Calculated properties

Task: estimate the AM05 result for TaSiGe (space group P3112) (remark: doubtful: it includes the strain energy of another functional's geometry).
Answer: energy of mixing from TaSi2 and TaGe2 in the P6422 structure 23.60 meV/atom